Calculated properties

Within r2SCAN+rVV10, K2YNpTe4 (P2/m) is found to have an electron density of states mass of 1.2 m_e, an effective density of conduction states at 300 K of 3.3e+19 per cm³, a distance to the next conduction band of its spin of 0.00 eV, a hole mass of 1.8 m_e, a hole density of states mass of 2.2 m_e and an effective density of valence states at 300 K of 7.9e+19 per cm³.